Simulation summary

At the r2SCAN level, Al₂V₄O₁₃ (aluminum vanadium oxide) (C2/m) shows a K_0 of 108 GPa.